Computed values

## Pt3PdGe2Si2 (Pm), at 8 GPa
LDA results
N(E) within ~0.2 eV of E_F: 0.232 states/eV per atom

## SnGe (P63/mmc)
r²SCAN results
N(E) within ~0.2 eV of E_F: 0.485 states/eV per atom
avg. Fermi velocity v_F: 10.44 10⁵ m/s
E − E(P3m1): 199.3 meV per atom

## CaTaO3 (Pm-3m)
GGA-PBEsol results
N(E) within ~0.2 eV of E_F: 0.229 states/eV per atom
Voigt–Reuss–Hill shear modulus: 61.38 GPa
Hill-averaged Young's modulus: 167.3 GPa
stiffness matrix element C11: 433.9 GPa
stiffness matrix element C12: 87.78 GPa
stiffness matrix element C44: 25.27 GPa

## PdNiGe2 (P21/m)
LDA results
N(E) within ~0.2 eV of E_F: 0.355 states/eV per atom